## Nb8V3N12 (space group P-31m)
r2SCAN results
largest atomic moment: 1.52 μB
magnetisation: 0.00 T
size of the spin polarisation at Fermi level: 0.00 %
lead of parallel spins over the best other order: -92.7 meV per magnetic atom

## Zn<sub>2</sub>V<sub>4</sub>O<sub>9</sub> (space group P-1, no. 2)
r²SCAN+U results
largest atomic moment: 1.42 μB
magnetisation: 0.46 T
lead of parallel spins over the best other order: 5 meV per magnetic atom

## Mn<sub>3</sub>PtB (space group Pm-3m, no. 221)
r2SCAN results
largest atomic moment: 3.16 μB
magnetisation: 0.00 T
size of the spin polarisation at Fermi level: 0.00 %
lead of parallel spins over the best other order: -83 meV per magnetic atom

## V<sub>3</sub>Mn<sub>6</sub>AlSi<sub>2</sub> (space group Immm, no. 71)
r2SCAN results
largest atomic moment: 3.32 μB
magnetisation: 1.00 T
size of the spin polarisation at Fermi level: 60 %

## Sr<sub>2</sub>CoSe<sub>4</sub> (space group Pbcm, no. 57)
r2SCAN results
remark: the magnetic order is undecided
largest atomic moment: 2.18 μB
magnetisation: 0.00 T
lead of parallel spins over the best other order: -80 meV per magnetic atom

## CeReCl7 (space group P42/mmc)
r²SCAN+U results
largest atomic moment: 1.78 μB
magnetisation: 0.00 T
size of the spin polarisation at Fermi level: 7 %
lead of parallel spins over the best other order: -6 meV per magnetic atom

## Cu<sub>2</sub>MnFeIn<sub>2</sub>O<sub>8</sub> (space group P2<sub>1</sub>/m, no. 11)
r²SCAN+U results
remark: the magnetic order is undecided
largest atomic moment: 3.83 μB
magnetisation: 0.07 T
lead of parallel spins over the best other order: -56 meV per magnetic atom

## La<sub>2</sub>Fe<sub>3</sub>Sn<sub>5</sub> (space group C2/m, no. 12)
r2SCAN results
largest atomic moment: 2.79 μB
magnetisation: 0.00 T
size of the spin polarisation at Fermi level: 0.00 %
lead of parallel spins over the best other order: -15 meV per magnetic atom

## NiMoN2 (space group P63/mmc)
r2SCAN results
largest atomic moment: 1.37 μB
magnetisation: 0.00 T
size of the spin polarisation at Fermi level: 0.00 %
lead of parallel spins over the best other order: -113.7 meV per magnetic atom

## Zn<sub>3</sub>CoTaN<sub>4</sub> (space group Pm, no. 6)
r2SCAN results
largest atomic moment: 1.79 μB
size of the spin polarisation at Fermi level: 42 %

## TcCo<sub>2</sub>B (space group Cmcm, no. 63)
r2SCAN results
largest atomic moment: 1.44 μB
magnetisation: 1.00 T
size of the spin polarisation at Fermi level: 4 %
lead of parallel spins over the best other order: 17 meV per magnetic atom

## ScCr<sub>3</sub>As<sub>3</sub> (space group C2/m, no. 12)
r²SCAN+rVV10 results
largest atomic moment: 3.21 μB
magnetisation: 0.00 T
size of the spin polarisation at Fermi level: 0.00 %
lead of parallel spins over the best other order: -92 meV per magnetic atom

## BeCrO<sub>3</sub> (space group Pmn2<sub>1</sub>, no. 31)
r2SCAN results
remark: the magnetic order is undecided
largest atomic moment: 1.84 μB
magnetisation: 0.55 T
size of the spin polarisation at Fermi level: 100 %
lead of parallel spins over the best other order: 0.0 meV per magnetic atom

## ScCrF5 (space group P21/c)
r²SCAN+U results
remark: the magnetic order is undecided
largest atomic moment: 3.06 μB
magnetisation: 0.45 T
lead of parallel spins over the best other order: 0.0 meV per magnetic atom

## YRuVO<sub>6</sub> (space group P2<sub>1</sub>/c, no. 14)
r2SCAN results
largest atomic moment: 0.95 μB
magnetisation: 0.00 T

## NiSiN<sub>2</sub> (space group Pna2<sub>1</sub>, no. 33)
r2SCAN results
largest atomic moment: 1.50 μB
magnetisation: 0.00 T
lead of parallel spins over the best other order: -16 meV per magnetic atom

## MnInO(AsO<sub>4</sub>) (space group P-1, no. 2)
r²SCAN+U+rVV10 results
largest atomic moment: 4.18 μB
magnetisation: 0.00 T
lead of parallel spins over the best other order: -17 meV per magnetic atom

## Ca<sub>3</sub>Fe<sub>2</sub>B<sub>4</sub>C<sub>4</sub>AsP (space group Aea2, no. 41)
r2SCAN results
largest atomic moment: 2.61 μB
magnetisation: 0.00 T
size of the spin polarisation at Fermi level: 0.00 %
lead of parallel spins over the best other order: -278 meV per magnetic atom

## Sc<sub>2</sub>IrO<sub>5</sub> (space group C2/c, no. 15)
HSE06 results
largest atomic moment: 0.49 μB
magnetisation: 0.00 T
lead of parallel spins over the best other order: -25 meV per magnetic atom

## NiN<sub>2</sub>O<sub>2</sub>F<sub>4</sub> (space group Pnnm, no. 58)
r²SCAN+rVV10 results
remark: the magnetic order is undecided
largest atomic moment: 1.68 μB
magnetisation: 0.23 T
lead of parallel spins over the best other order: 0.0 meV per magnetic atom

## CuFeGaRhO<sub>5</sub> (space group P3m1, no. 156)
r²SCAN+U+rVV10 results
largest atomic moment: 4.03 μB
lead of parallel spins over the best other order: -10 meV per magnetic atom

## Cr4Co4Ga3 (space group I4/mmm)
r2SCAN results
largest atomic moment: 2.29 μB
magnetisation: 0.00 T
size of the spin polarisation at Fermi level: 0.00 %

## wolframite-type MnMoO<sub>4</sub>
r2SCAN results
largest atomic moment: 3.96 μB
magnetisation: 0.00 T
lead of parallel spins over the best other order: -35 meV per magnetic atom

## Ca<sub>2</sub>Gd<sub>2</sub>O<sub>5</sub> (space group P-3, no. 147)
r2SCAN results
largest atomic moment: 6.86 μB
magnetisation: 0.00 T
lead of parallel spins over the best other order: -3 meV per magnetic atom